DFT results

Formula & Symmetry & Functional & Result \\
\hline
Ga2O(PO4) & P-1 & r2SCAN & rms displacement at 298 K (Ga, a) 0.071 Å; rms displacement at 298 K (Ga, b) 0.093 Å; rms displacement at 298 K (Ga, c) 0.077 Å; rms displacement at 298 K (P, a) 0.061 Å; rms displacement at 298 K (P, b) 0.063 Å; rms displacement at 298 K (P, c) 0.059 Å \\
K2MgZn2Se4 & C2/m & r2SCAN+rVV10 & rms displacement at 298 K (Zn, a) 0.121 Å; rms displacement at 298 K (Zn, b) 0.118 Å; rms displacement at 298 K (Zn, c) 0.145 Å; rms displacement at 298 K (Se, a) 0.117 Å; rms displacement at 298 K (Se, b) 0.107 Å; rms displacement at 298 K (Se, c) 0.112 Å \\
HfSnO$_4$ & I-4m2 & r2SCAN & rms displacement at 298 K (Hf, c) 0.059 Å; rms displacement at 298 K (Hf, perpendicular to c) 0.060 Å; rms displacement at 298 K (Sn, c) 0.059 Å; rms displacement at 298 K (Sn, perpendicular to c) 0.060 Å; rms displacement at 298 K (O, c) 0.072 Å; rms displacement at 298 K (O, perpendicular to c) 0.090 Å \\
Na2AgP2O7 & C2/c & r2SCAN & rms displacement at 298 K (P, a) 0.090 Å; rms displacement at 298 K (P, b) 0.088 Å; rms displacement at 298 K (P, c) 0.092 Å; rms displacement at 298 K (O, a) 0.115 Å; rms displacement at 298 K (O, b) 0.121 Å; rms displacement at 298 K (O, c) 0.123 Å \\
ordered Ba$_{1.5}$Sr$_{1.5}$BiN & P6$_3$/mmc & r2SCAN+rVV10 & rms displacement at 298 K (Ba, c) 0.124 Å; rms displacement at 298 K (Ba, perpendicular to c) 0.106 Å; rms displacement at 298 K (Sr, c) 0.133 Å; rms displacement at 298 K (Sr, perpendicular to c) 0.139 Å; rms displacement at 298 K (Bi, c) 0.115 Å; rms displacement at 298 K (Bi, perpendicular to c) 0.106 Å \\
MgGa2TeO6 & C2/c & r2SCAN & rms displacement at 298 K (Mg, a) 0.089 Å; rms displacement at 298 K (Mg, b) 0.079 Å; rms displacement at 298 K (Mg, c) 0.076 Å; rms displacement at 298 K (Ga, a) 0.070 Å; rms displacement at 298 K (Ga, b) 0.080 Å; rms displacement at 298 K (Ga, c) 0.068 Å \\
SrAlSiN$_3$ & P2$_1$ & r2SCAN & rms displacement at 298 K (Sr, a) 0.079 Å; rms displacement at 298 K (Sr, b) 0.069 Å; rms displacement at 298 K (Sr, c) 0.078 Å; rms displacement at 298 K (Al, a) 0.058 Å; rms displacement at 298 K (Al, b) 0.057 Å; rms displacement at 298 K (Al, c) 0.056 Å \\
BaMo3Se3 & P63/m & r2SCAN & rms displacement at 298 K (Ba, c) 0.101 Å; rms displacement at 298 K (Ba, perpendicular to c) 0.113 Å; rms displacement at 298 K (Mo, c) 0.059 Å; rms displacement at 298 K (Mo, perpendicular to c) 0.073 Å; rms displacement at 298 K (Se, c) 0.084 Å; rms displacement at 298 K (Se, perpendicular to c) 0.092 Å \\
orthorhombic yttrium chromite & - & r2SCAN+U & rms displacement at 298 K (Y, a) 0.060 Å; rms displacement at 298 K (Y, b) 0.065 Å; rms displacement at 298 K (Y, c) 0.065 Å; rms displacement at 298 K (Cr, a) 0.053 Å; rms displacement at 298 K (Cr, b) 0.052 Å; rms displacement at 298 K (Cr, c) 0.054 Å \\
copper(II) arsenate & P-1 & r2SCAN & rms displacement at 298 K (O, a) 0.094 Å; rms displacement at 298 K (O, b) 0.104 Å; rms displacement at 298 K (O, c) 0.099 Å \\
Ba$_4$Ir$_3$NbO$_{12}$ & R-3m & r2SCAN & rms displacement at 298 K (Ba, c) 0.091 Å; rms displacement at 298 K (Ba, perpendicular to c) 0.080 Å; rms displacement at 298 K (Ir, c) 0.052 Å; rms displacement at 298 K (Ir, perpendicular to c) 0.055 Å; rms displacement at 298 K (Nb, c) 0.055 Å; rms displacement at 298 K (Nb, perpendicular to c) 0.056 Å \\
Li8SnO6 & R-3 & r2SCAN & rms displacement at 298 K (Li, c) 0.106 Å; rms displacement at 298 K (Li, perpendicular to c) 0.107 Å; rms displacement at 298 K (Sn, c) 0.057 Å; rms displacement at 298 K (Sn, perpendicular to c) 0.058 Å; rms displacement at 298 K (O, c) 0.079 Å; rms displacement at 298 K (O, perpendicular to c) 0.078 Å \\